First-principles data

L12 Cu₃Pd (space group Pm3̄m), vanadium on the Cu site, 1 out of 24 by r²SCAN -> density of electronic states g(E) within roughly 0.4 eV on either side of the Fermi level 0.363 states/eV per atom, spin polarization near the Fermi level 16.90 %, total magnetic moment per cell 1.571 μ_B, largest local magnetic moment (spin contribution) 1.570 μ_B
Cu3Au-type Ir₃Nb by M11-L -> density of electronic states g(E) within roughly 0.4 eV on either side of the Fermi level 0.295 states/eV per atom
(110) CdO₂Sn surface (space group P2₁/m), 8.3-Å-thick slab by HSE06 -> theoretical bandgap 2.0 eV
(110) P₂ScZr surface (space group P4/mmm), 7.9-Å-thick slab by HSE12s (remark: doubtful: it includes the strain energy of another functional's geometry) -> γ_surf 0.8 J m-2
InSY₃ (space group Cmcm) by PBEsol -> bulk modulus K 71 GPa
(001) Pt₂SrZn₄ surface (space group P4₂/mnm), 10.3-Å-thick slab by PBEsol -> γ_surf 1.3 J m-2
C₄Ta₃Zr (space group I4/mmm), neutral V_{C} center (next to 4 Ta and 2 Zr), relative to the pure elements, supercell of 32 atoms by r²SCAN+D3(BJ)-ATM+SOC (remark: doubtful: it includes the strain energy of another functional's geometry) -> formation enthalpy 1.0 eV
Hf3Te2 (space group I4/mmm), Ta substituting for Hf (13-fold site), 1 in 15 by r²SCAN+rVV10 -> substitution energy E_sub 0.9 eV
Ti2SnN (space group R3m), (11-20) surface, 6.1 Å film by HSE12s (remark: doubtful: it includes the strain energy of another functional's geometry) -> γ_surf 1.6 J m-2
AuBa₂ClO₂ (space group R3̄m) by B1WC -> theoretical largest Eg near the Fermi energy 3.554 eV, theoretical energy of the lowest unoccupied state relative to the highest occupied state 3.554 eV
(100) ordered CdS₀.₈Te₀.₂ surface (space group I4̄m2), 8.5-Å-thick slab by HSE06 -> γ_surf 0.3 J m-2
(112̄0) CsP₂RbZn₂ surface (space group P3̄m1), 4.1-Å-thick slab by r²SCAN+D3(BJ)-ATM -> electron affinity 1.3 eV